Calculated properties

- CCCHCHCHCO on the (111) surface of copper: rev-vdW-DF2 shortest adsorbate-to-substrate C–Cu bond distance 1.99 angstrom, r_max(C–C), adsorbate-internal bonds 1.43 angstrom, intramolecular C–O bond length of the adsorbed species 1.16 angstrom